Within DFT (r2SCAN), CaTa₂S₆ [P2₁/c, no. 14] (non-spin-polarized) is found to have a crystallographic density Dx of 4.83 g/cm^3 and a cohesive energy of the solid of 5.32 eV per atom.
FeCo2 [P-3m1] was studied in DFT (r2SCAN), where its crystallographic density Dx equals 8.56 g/cm^3, its E_hull (compound itself excluded from the hull) equals 44 meV atom⁻¹, its cohesive energy of the solid equals 4.81 eV per atom and its Fermi-level density of states equals 0.67 per eV per atom.